DFT results

Formula	Space group	Case	Theory	Remark	Result
ordered Sc$_{0.5}$In$_{0.5}$N(100) slab	Pmma	11.3 Å film	MACE-MPA-0 (machine-learned potential)	-	surface energy σ 1.59 J/m^2
ZrCo2As2	P4/nmm	(100) surface, 5.9 Å film	DFT (PBEsol)	-	electronic DOS in a window of about ±0.2 eV centered on the Fermi energy 0.938 states/eV per atom; spin polarization near the Fermi level -6.38 %; maximum local spin moment 0.354 Bohr magnetons
UBiTe	P4/nmm	neutral antisite bismuth on the uranium sublattice, 24-atom cell, from the pure elements	PBEsol+D3(BJ)-ATM	doubtful: it includes the strain energy of another functional's geometry	E$_f$ 1.03 eV
NbSe4	P4/mcc	(100) surface, 17.6 Å film	DFT (PBEsol)	-	calculated electronic band gap 0.00 eV
hcp calcium(0001) slab	-	19.2 Å film	DFT (PBEsol)	-	surface energy σ 0.52 J/m^2
Rb$_2$NaHgF$_6$	Fm-3m	indium on the mercury site, 1 in 4	r²SCAN+SOC	doubtful: the average over energy may be far from the value at the Fermi level itself, and can even change the other way	electronic DOS in a window of about ±0.4 eV centered on the Fermi energy 0.392 states/eV per atom
D022 VAl3	I4/mmm	(100) surface, 7.5 Å film	DFT (PBEsol)	-	electronic DOS in a window of about ±0.2 eV centered on the Fermi energy 0.684 states/eV per atom; spin polarization near the Fermi level -4.48 %; maximum local spin moment 0.800 Bohr magnetons
ScPdSi	Pnma	(001) surface, 11.2 Å film	r2SCAN meta-GGA	-	work function φ 3.35 eV